Calculated properties

r2SCAN ΔSCF on r2SCAN+rVV10 geometries gives a surface Mg atom (bonded to 5 O, and to Cl of the adsorbate; level with the adsorbate-free surface's top heavy atom; one of 4 alike) beside intact adsorbed HfCl4 on pristine MgO (100) facet (adsorption density 0.71 nm⁻²) (remark: its lab check passed, but had no case like this; a bond of the surface opens) a Mg 2p3/2 binding energy shift relative to the substrate peak of 0.88 eV, a Mg 2p3/2 XPS shift due to initial-state effects, measured from the substrate's own peak of 0.74 eV and a relaxation contribution to the Mg 2p3/2 chemical shift with respect to the substrate peak of 0.14 eV.